Calculated properties

HfSBr$_{2}$ (space group Immm) by HSE06 => calculated least direct gap 1.53 eV
Na$_{3}$TeF (space group Pm$\bar{3}$m) by HSE06+D3 => calculated least direct gap 3.89 eV, density 3.79 g/cm³, energy above competing phases -39 meV/atom
Na3AgO2 (space group Ibam) by HSE06 => calculated least direct gap 2.48 eV
SbOBr (space group Pnma) by HSE06 => calculated least direct gap 3.50 eV
ScInSi$_{2}$Se$_{6}$ (space group R3) by r2SCAN+rVV10 => calculated least direct gap 1.98 eV
CsAlF$_{4}$ (space group P$\bar{6}$2m) by HSE06 => calculated least direct gap 9.38 eV
GaAsO$_{3}$ (space group P6$_{3}$mc) by HSE06 => calculated least direct gap 5.14 eV
NaNH2 (space group C2/c) by HSE06 => calculated least direct gap 3.89 eV
HgCrO$_{4}$ (space group C2/c) by r2SCAN+rVV10 => calculated least direct gap 2.63 eV
Th2N2ClF (space group R3m) by HSE06 => calculated least direct gap 3.10 eV, density 7.97 g/cm³, energy above competing phases 29 meV/atom
Ce2N2Te (space group I4/mmm) by HSE06 => calculated least direct gap 1.47 eV
Ba$_{2}$AuO$_{3}$ (space group C2/m) by HSE06 => calculated least direct gap 2.97 eV, calculated band gap with spin-orbit coupling 2.47 eV
TlBH$_{4}$ (space group Cmcm) by HSE06 => calculated least direct gap 4.29 eV
CdAs$_{2}$O$_{6}$ (space group P$\bar{3}$1m) by HSE06 => calculated least direct gap 4.76 eV, density 5.97 g/cm³, energy above competing phases -59 meV/atom
KLaO$_{2}$ (space group R$\bar{3}$m) by HSE06 => calculated least direct gap 5.23 eV
NbPO$_{5}$ (space group P1) by HSE06 => calculated least direct gap 3.46 eV